{"formula": "AlN", "case": "Zr_Al, charge -1, spin 1, about C3v symmetry, nucleus: Al with 4 N at 1.89 to 1.92 Å, 4.58 Å from the atom with the most spin", "xc": "DFT-HSE06", "remark": "the isotropic part lacks core polarization", "principal ²⁷Al hyperfine value (smallest in size) [MHz]": -2.46, "principal ²⁷Al hyperfine value (middle in size) [MHz]": -2.46, "principal ²⁷Al hyperfine value (largest in size) [MHz]": -3.01}
{"formula": "Ge-for-Ta substitution in amorphous Ru37Ta37N26", "case": "mean across local environments, one per site", "xc": "PBEsol on r2SCAN geometries", "remark": "not checked against measurements; a learned potential made the glass; only 1 site gave a value; sites were chosen for an easy hop of the host's atom", "barrier to hop into a neighbouring Ta vacancy [eV]": 0.69}
{"formula": "GaSb", "case": "Sb_Ga, total magnetic moment 1 μB for q = +1 and 0 μB for q = 0", "xc": "HISS", "remark": "this method missed its lab check", "transition level above valence band (+1/0) [eV]": 0.84, "transition level below conduction band (+1/0) [eV]": 0.24}
{"formula": "reaction Ir(hfac)(CO)2(g) + 10 H2O(g) → Ir(s) + 7 CO2(g) + 15/2 H2(g) + 6 HF(g)", "case": "hfac: hexafluoroacetylacetonate", "xc": "ωB97M(2) with measured sublimation enthalpies", "remark": "the same calculation in ωB97M-V missed its lab check", "reaction enthalpy at 298 K [eV]": -0.34}
{"formula": "clean Ta(110) surface", "case": "Ta atom (in Cl4Ta; bonded to 4 Cl, and to Ta of the surface) of the adsorbed product of the step TaCl5 → TaCl4* + Cl*, areal coverage of 0.81 per square nanometer", "xc": "RPBE ΔSCF on r2SCAN+rVV10 geometries", "remark": "its lab check passed, but had no case like this; the product may have lower forms; less sure for a transition metal in a compound", "core-level Ta 4f7/2 binding energy (from the Fermi level, calibrated to one measured line) [eV]": 23.06, "core-level Ta 4f7/2 binding-energy shift (relative to the substrate's own line) [eV]": 1.50}
{"formula": "Si adatom on Ni/Si-terminated δ-Ni2Si(101)", "case": "most stable termination, unreconstructed", "xc": "DFT-r2SCAN", "remark": "not checked against measurements", "effective formation energy (against the bulk, stoichiometric crystal at 300 °C) [eV]": 0.26}
{"formula": "β-Si3N4(0001) with 6.0 NH2/nm² and 6.0 NH/nm²", "case": "band of the symmetric N-C stretch of CH3 bonded to N (3 modes per cell) at the reacting site after the step N-H* + Hf(NMe2)4 → N-Hf(NMe2)3* + HNMe2, simulation cell of 1.5 nm²", "xc": "r2SCAN+rVV10", "remark": "not checked against measurements; the product may have lower forms", "infrared intensity (per cell, field normal to the surface) [km/mol]": 11}
{"formula": "clean RuAl(110) surface", "case": "ordered monolayer of the phosphonic acid C6H2F5O3P (R-PO(OH)2 → RPO3H* + ½ H2, R = pentafluorophenyl), surface density 3.19 molecules per nm², 2 in each cell", "xc": "BEEF-vdW on rev-vdW-DF2 geometries", "remark": "this kind of calculation missed its lab check; r2SCAN+rVV10's magnetism here may be an artefact; such changes were mostly too negative", "change in work function on coating [eV]": -0.19}
{"formula": "F-terminated m-HfO2(-111) (18.3 F nm⁻²)", "case": "ligand transfer F* + SiHCl(CH3)2 → H* + SiFCl(CH3)2, which hands H to a top Hf atom (originally bonded to 5 F and 3 O), cell area 1.31 nm²", "xc": "r2SCAN+rVV10", "remark": "the starting site has a lower form; the surface is metastable, as it has a lower form", "Bader charge of the reacting Hf atom at the transition state [e]": 2.70, "Bader charge of the reacting F atom at the transition state [e]": -0.84, "Bader charge of the reacting Si atom at the transition state [e]": 3.00, "Bader charge of the reacting H atom at the transition state [e]": -0.51}
{"formula": "hexagonal La2O3", "sg": "P-3m1", "case": "Si_La-Va_La, charge -1, spin 1/2, about C1 symmetry, nucleus: La with 7 O at 2.36 to 2.88 Å, 4.56 Å from the atom with the most spin", "xc": "DD-PBE0 on HSE06 geometries", "remark": "this charge is never the stable one; the isotropic part lacks core polarization", "isotropic ¹³⁹La hyperfine coupling a [MHz]": 24.7, "axial ¹³⁹La hyperfine coupling b (A∥ = a + 2b) [MHz]": 5.62}
{"formula": "amorphous In-Ga-Zn oxide (In:Ga:Zn = 2:1:2)", "case": "Ga atom (bonded to 4 O; 3.49 Å from the defect) at an O vacancy with one H 2.3 Å away (charge -1; as H on metal; the missing O was bonded to 2 In and 1 Zn; the metals nearest to the vacant site are In at 1.6 Å, In at 1.8 Å, Zn at 2.3 Å, Zn at 2.8 Å and Zn at 3.3 Å)", "xc": "DFT-r2SCAN", "remark": "such values missed their lab check; a learned potential made the glass; metals trap two of the electrons, and in HSE06 such forms are almost never as stable as charge +1", "quadrupole coupling C_Q of ⁷¹Ga [MHz]": 16.8, "field-gradient asymmetry η": 0.26}
{"formula": "4H-SiC", "case": "Ga_Si-Ti_Si, 4H polytype, charge 0, spin 1/2, on the hexagonal site of Si and the quasi-cubic site of Si, about Cs symmetry, nucleus: Si with 4 C at 1.85 to 1.90 Å, 1.85 Å from the atom with the most spin, mean of 2 alike", "xc": "r2SCAN on HSE06 geometries", "remark": "probably depends on the cell's size; the isotropic part lacks core polarization", "isotropic ²⁹Si hyperfine coupling a [MHz]": 11.0, "axial ²⁹Si hyperfine coupling b (A∥ = a + 2b) [MHz]": -0.27}
{"formula": "interstitial hydrogen in amorphous indium yttrium oxide (In:Y = 5:1)", "xc": "DFT-r2SCAN", "remark": "a learned potential made the glass; not checked against measurements; the RPA puts such levels lower in energy; some of its traps are shallow in r2SCAN, and may ionise in a larger cell", "standard deviation over sites of the transition level (+1/-1) [eV]": 0.19, "standard deviation over sites of the transition level (+1/-1, after any downhill hop at each charge) [eV]": 0.19}
{"formula": "bixbyite In2O3", "sg": "Ia-3", "case": "Ga on In's site next to interstitial F, charge 0, spin 1/2, on the In site with 6 O at a mean 2.18 Å, about C1 symmetry, nucleus: In with 6 O at 2.13 to 2.24 Å, 4.47 Å from the atom with the most spin", "xc": "PBEsol on HSE06 geometries", "quadrupole coupling eQVzz/h of ¹¹⁵In [MHz]": 129, "net spin on the atom (in its Voronoi cell) [electrons]": 0.004}
{"formula": "amorphous Si2N2O with 1.7 NH2, 3.4 OH and 3.4 NH per nm²", "case": "etch step (*N)(*O)2Si(NH2) + H2O(g) → (*N)(*O)Si(NH2)(OH) + *OH (H2O breaking the Si-O back bond), at the Si that starts bonded to O at 1.63, O at 1.64, N at 1.71 and N at 1.72 Å, whose 1.63 Å bond breaks, 1.18 nm² cell", "xc": "rev-vdW-DF2//r2SCAN+rVV10", "remark": "not checked against measurements; one patch of a glass that a learned potential made; one site of one small amorphous model; the surface is metastable, as it has a lower form", "adsorption energy before reaction (negative if bound) [eV]": -0.85, "reaction energy (from the separated reactants to the product, at the best site found) [eV]": -0.13}
{"formula": "baddeleyite (ZrO2)", "case": "Ga_Zr-Nb_Zr, charge +1, spin 1/2, about C1 symmetry, nucleus: O with 1 Ga at 1.91 Å and 2 Zr at 2.04 to 2.15 Å, 2.74 Å from the atom with the most spin", "xc": "r2SCAN on HSE06 geometries", "remark": "a lower, rearranged state exists", "quadrupole coupling eQVzz/h of ¹⁷O [MHz]": -2.17, "net spin on the atom (in its Voronoi cell) [electrons]": 0.036}
{"formula": "MoSi2", "sg": "I4/mmm", "case": "unsupported nanowire of diameter 2.04 nm with its axis along [100], made, periodic Mo26Si52 cell of 78 atoms, current parallel to the wire, at 300 K", "xc": "DFT-r2SCAN", "remark": "not checked against measurements; magnetic here, unlike the bulk, perhaps spuriously; functionals differ widely on its moments; its moments gain little, and may vanish with more k-points", "ballistic conductance [G₀]": 9.64, "ballistic conductance per cross-sectional area [×10¹⁵ S/m²]": 0.229, "ratio to the bulk's ballistic conductance per area": 2.12, "ratio to the bulk's conductivity (at the same constant relaxation time)": 1.06, "share of the ballistic conductance in the majority spin channel [%]": 43}
{"formula": "non-crystalline Ga-Zn oxide of metal composition Ga:Zn = 2:1", "case": "Ga atom (bonded to 5 O; 3.54 Å from the defect) at an O vacancy (charge +2; the missing O was bonded to 2 Ga and 1 Zn; nearest metals Ga at 2.1 Å, Zn at 2.1 Å, Ga at 2.5 Å, Zn at 2.8 Å and Ga at 3.1 Å)", "xc": "LAK on r2SCAN geometries", "remark": "such values missed their lab check; a learned potential made the glass; includes a lasting rearrangement of the glass", "quadrupole coupling C_Q of ⁷¹Ga [MHz]": 31.9}
{"formula": "Pd2Si", "sg": "P-62m", "case": "Os on Si's site, the lowest of the inequivalent sites, rich limits set by the pure elements or spontaneous vacancies, ignoring other compounds", "xc": "DFT-r2SCAN", "remark": "not checked against measurements", "solution energy (Pd-rich, Os from bulk Os) [eV]": 2.09, "solution energy (Si-rich, Os from bulk Os) [eV]": 4.17}
{"formula": "clean W(110) surface", "case": "one impact of a neutral 50 eV Ar atom, projectile launched 55° from the normal, aimed to miss one top-layer tungsten atom by 1.28 Å and another by 1.59 Å, 0 K substrate, depths taken from the highest host atom, negative above it", "xc": "r2SCAN molecular dynamics", "remark": "one trajectory, not a mean", "kinetic energy of the projectile (at 26 fs) [eV]": 47.66, "kinetic energy of the projectile (at 30.4 fs) [eV]": 41.01, "kinetic energy of the projectile (at 33.3 fs) [eV]": 35.29, "kinetic energy of the projectile (at 44.7 fs) [eV]": 41.63, "kinetic energy of the projectile (at 62.7 fs) [eV]": 44.14, "kinetic energy of the projectile (at 84.8 fs) [eV]": 45.05}
{"formula": "decomposition of HCHO* into CH2* and O* over Si/Ti-terminated TiSi2(131) in the C54 phase (lattice constants ordered a < b < c)", "xc": "optB88-vdW//rev-vdW-DF2", "remark": "the same calculation in rev-vdW-DF2 missed its lab check", "activation barrier from the adsorbed reactant [eV]": 0.81, "energy of the transition state relative to the gas-phase reactant [eV]": -1.54}
{"formula": "Q³ α-cristobalite SiO2(101) surface (4.9 SiOH nm⁻²)", "case": "band of the O-H stretch of weakly hydrogen-bonded OH bonded to Si (the lower in wavenumber of 2 such; one mode per cell) at the reacting site before the step O-SiMe3* + HfCl4 → O-HfCl3* + SiMe3Cl (earlier: SiMe3(NMe2) binds at O-H and loses NMe2 as HNMe2), simulation cell of 1.6 nm²", "xc": "rev-vdW-DF2", "remark": "not checked against measurements", "infrared intensity (per cell, field normal to the surface) [km/mol]": 13}
{"formula": "oxygen grain boundary diffusion in fcc gold at the Σ9 (221)[1-10] symmetric tilt GB", "xc": "DFT-r2SCAN", "remark": "this method missed its lab check", "activation energy including any defect formation (along [1-10]) [eV]": 0.17, "activation energy including any defect formation (along [11-4]) [eV]": 0.65, "activation energy in the easiest direction minus the bulk's [eV]": -0.40, "activation energy in the easiest direction minus the bulk's, plus the segregation energy [eV]": -0.78}
{"formula": "amorphous In-Ga oxide (In:Ga = 1:1)", "case": "O atom (bonded to 2 In and 2 Ga; 3.87 Å from the defect) at an O vacancy holding one H (charge -1; as H on metal; the missing O was bonded to 3 In and 1 Ga; nearest metals Ga at 1.5 Å, In at 2.4 Å, In at 2.4 Å, In at 2.5 Å and Ga at 3.6 Å)", "xc": "HSE06 on r2SCAN geometries", "remark": "such values missed their lab check; a learned potential made the glass; it may ionize in a larger cell; metals trap two of the electrons, and in HSE06 such forms are almost never as stable as charge +1", "quadrupole coupling C_Q of ¹⁷O [MHz]": 4.13}
{"formula": "VSi2", "sg": "P6222", "case": "decohesion between adjacent (10-11) planes, C40 structure, corrugated cleavage plane with the two sides interlocking by 0.03 Å, Si-terminated on both sides", "xc": "DFT-r2SCAN", "remark": "r2SCAN probably overstates the clean faces' magnetism; this cut was chosen for its relaxed work, and a flat one may break fewer bonds", "rigid separation energy (at a rigid opening of 1.4 Å) [J/m²]": 3.826, "rigid separation energy (at a rigid opening of 1.9 Å) [J/m²]": 4.379, "rigid separation energy (at a rigid opening of 2.6 Å) [J/m²]": 4.662, "rigid separation energy (at a rigid opening of 3.6 Å) [J/m²]": 4.855, "rigid separation energy (rigidly separated, far apart) [J/m²]": 4.947}
{"formula": "a perfect crystal of fcc Cu", "case": "pulled normal to (114) at 0 K with the lateral lattice held and no shear, in its smallest cell, which allows no slip, tension positive", "xc": "RPBE", "normal stress (at 0% strain) [GPa]": 0.0, "normal stress (at 3% strain) [GPa]": 4.4, "normal stress (at 6% strain) [GPa]": 7.9, "normal stress (at 9% strain) [GPa]": 10.8, "normal stress (at 12% strain) [GPa]": 13.1, "normal stress (at 15% strain) [GPa]": 14.9}
{"formula": "substitutional chlorine impurity (Cl_O) in low-density (5.24 g cm⁻³) amorphous InGaZnO4", "xc": "DD-PBE0", "remark": "a learned potential made the glass; not checked against measurements; only 4 of 8 sites gave a value; a lower hop is often missed; one hop doesn't show how mobile it is; the sites that gave a value needn't be typical", "standard deviation over sites of the lowest single-hop barrier (charge +1, Cl moves to another place) [eV]": 0.95}
{"formula": "clean NiSi(010) (Pnma setting, b the shortest axis)", "case": "B atom (bonded to 3 C, and to Si and Ni of the surface) of intact adsorbed BMe3, areal coverage of 0.89 per square nanometer", "xc": "RPBE ΔSCF on r2SCAN+rVV10 geometries", "remark": "its lab check passed, but had no case like this; the thin slab distorts; the surface is metastable, as it has a lower form", "core-level B 1s binding energy (from the Fermi level, calibrated to one measured line) [eV]": 189.53}
{"formula": "Si(100)-(2×1), with one H on each dimer atom", "case": "band of the twist of CH2 bonded to C and N (mixed with the rock of CH3 bonded to C; wag of CH2 bonded to C and N; 6 modes per cell) at the reacting site after the step Si-H* + Hf(NEt2)4 → Si-Hf(NEt2)3* + HNEt2, 1.2 nm² cell", "xc": "DFT-PBEsol", "remark": "not checked against measurements; the product may have lower forms; rough, from few k-points", "infrared intensity (per cell, summed over both in-plane directions) [km/mol]": 51}
{"formula": "solid Gd(C11H21Si2)3 (C11H21Si2 has SMILES C[Si](C)(C)c1cc[c-]([Si](C)(C)C)c1)", "case": "molecular solid, P21/c, 4 f.u. per primitive cell, assumed isostructural with the yttrium analogue", "xc": "rev-vdW-DF2", "remark": "this method missed its lab check on differences between like compounds; this functional's sublimation energies depend on the pseudopotentials", "static sublimation energy (no vibrations) [kJ/mol]": 180.8, "sublimation enthalpy at 298 K (estimated as the static energy minus 2RT) [kJ/mol]": 175.8, "energy to separate the crystal into unrelaxed molecules [kJ/mol]": 191.0, "energy change of a free molecule on relaxing from its shape in the crystal [kJ/mol]": -10.2}
{"formula": "second transition state in the aqueous cleavage of the Si-O bond of SiH3-OH by water (helped by H3PO4)", "case": "3 further explicit waters, etchant at 1 mol/L, associative path; at this point: Si-O breaks and H transfer", "xc": "ωB97M-V/SMD//B3LYP-D4", "Si-O Wiberg bond order (bond to the leaving group)": 0.32, "intrinsic atomic orbital charge on the central Si [e]": 0.99, "intrinsic atomic orbital charge on the leaving O [e]": -0.72}
{"formula": "bare Ru(0001)", "case": "band of the C-C stretch of CH bonded to two C and Ru (mixed with the bend of CH bonded to two C and Ru; the 2nd highest in wavenumber of 5 such; 2 modes per cell) at the reacting site after the step RuCp2 → Ru(C5H5)* + C5H5*, 1.0 nm² cell", "xc": "DFT-PBEsol", "remark": "the product may have lower forms", "mean length of the stretching bonds [Å]": 1.461}